Crystal; Space group; System; Method; Remark; Result
tetragonal SrMg2PtGe; I4mm; -; HSE06; -; computed bandgap energy 0.00 eV
ZrSnO4; I41md; -; HSE06; -; computed bandgap energy 4.02 eV
cubic Ti2NbPt; Fm-3m; -; HSE06; -; volume 15.7 Å3/atom
trigonal RbGaSbH; P3m1; -; r2SCAN; -; "cell parameter a 4.395 Å; c lattice constant 6.304 Å; density 4.376 g cm⁻³; mean NN distance 2.167 Å"
Hf2Mn3Ir; R-3m; -; optPBE-vdW; "not the ground state; doubtful"; volume 15.1 Å3/atom
orthorhombic NiPdAgIn; Pmmm; -; WC; -; DOS near E_F (about ±0.2 eV) 0.271 states/eV per atom
tetragonal Ba2IrZnN; P4/mmm; -2% [110] uniaxial strain; HSE06; -; lowest ω_opt(Γ) (< 0 if imaginary) 22.38 cm^-1
orthorhombic Cd2HgSnS4; Pmm2; -; WC; doubtful; CBM effective mass 0.45 m_0
orthorhombic Ca4NSbTe; Cmcm; -; PBEsol; doubtful; "average high-frequency dielectric constant 8.630; lattice thermal conductivity at 300 K, averaged over x, y and z 3.623 W/m-K; average lattice thermal conductivity of the isotopically pure crystal at 300 K 3.660 W/m-K; direction-averaged n(0) 2.938"
tetragonal Mg6NiPtPd4; I4/mmm; -0.8% [001] uniaxial strain; LDA; -; DOS near E_F (about ±0.4 eV) 0.320 states/eV per atom
tetragonal CuCd2GaTe4; I-42m; -; PBEsol; -; ΔE_f -0.29 eV per atom
trigonal RbCaSbBr6; P312; -; HSE06; -; "density 3.312 g cm⁻³; mean NN distance 2.904 Å; cell parameter a 7.433 Å; c lattice constant 7.616 Å; mean bond length between the Br site and its 2 nearest neighbours 2.861 Å"